Q: What does PBEsol give for the (101) surface of WGe2 (I4/mmm) (12.3 Å film)?
A: The density of states within about 0.2 eV of the Fermi energy is 0.404 states/eV per atom.

Q: What does r2SCAN-L give for In substituting for Bi (6-fold site) in laitakarite (Bi4Se3) (R-3m) (1 in 16) (remark: doubtful: it includes the strain energy of another functional's geometry)?
A: The substitution energy E_sub is -0.29 eV.

Task: estimate the SevenNet-l3i5 (machine-learned potential) result for Ni2Pt2Ag5 (Immm).
Answer: volume 16.1 Å³/atom

Task: estimate the PBEsol result for the Y(Mg)^0 defect in MgY2S4 (Cmc2_1) (cell size N_atoms = 28).
Answer: calculated widest gap in the density of states around EF 0.979 eV and calculated ε(lowest unoccupied) − ε(highest occupied) 0.000 eV
Experiment gives undoped MgY2S4 (phase not stated) a band gap of 2.38 eV (monoclinic).

Task: estimate the HSE06 result for Nb4N5 (I4/m).
Answer: density of states within about 0.4 eV of the Fermi energy 0.161 states/eV per atom

Q: What does HSE06 give for the (11-20) face of ordered BaPd3Ga0.5Al0.5 (R-3) (thickness t = 6.6 Å)?
A: The density of states within about 0.2 eV of the Fermi energy is 0.282 states/eV per atom.

Q: What does TM give for a neutral Pd-on-Au antisite in Sc4Pd2AuAg (R-3m) (32-atom cell, from the pure elements) (remark: doubtful: it includes the strain energy of another functional's geometry)?
A: The formation energy E_f is -0.20 eV.

Task: estimate the MS1 result for Hf2CoN2 (Fmmm).
Answer: calculated band gap 0.00 eV

Task: estimate the HISS+SOC result for the (110) face of HfTa3Si2 (Fmm2) (thickness t = 6.6 Å).
Answer: workfunction 3.94 eV

Task: estimate the mBEEF result for the (001) face of PdAu2Zn6 (C2/m) (thickness t = 7.8 Å) (remark: doubtful: it includes the strain energy of another functional's geometry).
Answer: surface energy per unit area 0.97 J m⁻²

Q: What does r2SCAN+rVV10 give for NiZn2Al6 (P-62m)?
A: The density of states within about 0.2 eV of the Fermi energy is 0.277 states/eV per atom.

Q: What does PET-OMAD-S (machine-learned potential) give for the Vac(C)^0 defect (site 1 of 2) in W4Mo2C3 (Cm) (pure-element reservoirs, 27-atom supercell)?
A: The formation energy E_f is 1.09 eV.

Q: What does r2SCAN+SOC give for a neutral H interstitial in Sn3GeSi10 (Cm) (42-atom cell, from the pure elements) (remark: doubtful: it includes the strain energy of another functional's geometry)?
A: The formation energy E_f is 0.86 eV.

Q: What does r²SCAN give for NpSi3 (P4/mmm)?
A: The density of states within about 0.4 eV of the Fermi energy is 0.689 states/eV per atom and the largest on-site spin moment is 2.921 Bohr magnetons.

Task: estimate the PBEsol result for As substituting for Se (site 1 of 2) in MnSe (R-3m) (1 in 12) (remark: not the ground state).
Answer: lattice parameter a 3.710 Å, lattice parameter c 26.17 Å, mean distance between the dopant and its 6 nearest neighbours 2.552 Å and relative change in volume per atom -1.401 %

Q: What does PBEsol give for the H(O) defect (2-fold site) in MgV2O6 (C2/m) (substitution level 1/36) (remark: doubtful: this method may have relaxed the cell to another structure than the given one)?
A: The lattice parameter a is 9.752 Å, the lattice parameter c is 6.934 Å, the average distance from the dopant site to its nearest neighbor is 1.686 Å and the relative change in volume per atom is -1.760 %.

Q: What does HSE06 give for a slab model of the (110) surface of FeCoZn (~10 Å thick, outermost Co replaced by Ni)?
A: The total magnetic moment per atom is 1.53 μ_B/atom.

Q: What does HSEsol give for the (101) surface of CaCl2 (P42/mnm) (3.5 Å film)?
A: The calculated direct band gap is 5.713 eV.
Experiment gives bulk CaCl2 (Pnnm) a band gap of 10.5 eV (single crystal, XPS and quantum yield).

Task: estimate the OFR2 result for W2Ir3Co3 (P-6m2).
Answer: density of states within about 0.4 eV of the Fermi energy 0.650 states/eV per atom, spin polarisation of the electronic states near the Fermi level 5.86 % and largest on-site spin moment 0.765 Bohr magnetons

Q: What does rMS-RPBEl give for Ni6SiSb (P4/mmm)?
A: The density of states within about 0.4 eV of the Fermi energy is 0.657 states/eV per atom.

Task: estimate the HSE06 result for the (100) face of Li2SrSnSe4 (I-42m) (thickness t = 3.5 Å).
Answer: IP 6.47 eV

Q: What does r²SCAN give for the Zn(Al) defect in InGaAlSb3 (Amm2) (substitution level 1/4)?
A: The density of states within about 0.4 eV of the Fermi energy is 0.331 states/eV per atom.

Q: What does PBEsol give for La2Y6AgAu3 (I4mm)?
A: The density of states within about 0.4 eV of the Fermi energy is 1.040 states/eV per atom, the Voigt–Reuss–Hill shear modulus is 27.65 GPa, the modulus of elasticity (Hill average) is 70.78 GPa, the LaY3Ag2–LaY3Au2 mixing energy (P4/mmm endmembers as reference) is -1.862 meV per atom, the Poisson's ratio (Hill) is 0.280 and the longitudinal sound speed in the polycrystalline material is 3.354 km/s.

Q: What does PBEsol give for the (100) face of SnGe2 (I-4m2) (6.3 Å thick hydrogen-passivated film)?
A: The calculated direct band gap is 0.764 eV.

Task: estimate the r2SCAN+SOC result for InAu5Sb2 (P2_1/m).
Answer: density of states within about 0.4 eV of the Fermi energy 0.348 states/eV per atom

Task: estimate the r2SCAN+rVV10 result for the Fe(Mn) defect in MnNi3 (P6_3/mmc) (substitution level 1/6).
Answer: substitution energy E_sub 0.25 eV

Q: What does SOGGA give for the (11-20) face of MgLa3Al2 (P-3m1) (thickness t = 8.0 Å) (remark: doubtful: it includes the strain energy of another functional's geometry)?
A: The surface energy per unit area is 1.03 J m⁻².

Task: estimate the r²SCAN result for Pd4InGa5 (Cm).
Answer: mass density 8.766 g/cm^3, average distance from each atom to its closest neighbor 2.572 Å, lattice parameter a 12.90 Å, b-axis length 4.281 Å, lattice parameter c 7.435 Å and lattice parameter β (conventional cell) 124.9 deg

Task: estimate the HISS result for an atomically thin sheet of MnNiS4 (remark: doubtful).
Answer: calculated widest gap in the density of states around EF 0.851 eV and calculated ε(lowest unoccupied) − ε(highest occupied) 0.851 eV

Q: What does PBEsol give for the F(O) defect (5-fold site) in La2Cu2O5 (Cm) (substitution level 1/20)?
A: The lattice parameter a is 7.681 Å, the b-axis length is 15.94 Å, the lattice parameter c is 5.319 Å, the average distance from the dopant site to its nearest neighbor is 2.241 Å and the relative change in volume per atom is 1.477 %.

Task: estimate the PET-OMAD-S (machine-learned potential) result for a neutral Cu-on-Mg antisite in MgLa2Cu2 (P4/mbm) (30-atom cell, from the pure elements) (remark: doubtful: it relaxed to a cell whose proportions differ from the given one's by over 8%).
Answer: formation energy E_f 0.53 eV

Q: What does r2SCAN+SOC give for Ta7PbW8 (Amm2) (middle pair)?
A: The density of states within about 0.4 eV of the Fermi energy is 0.663 states/eV per atom.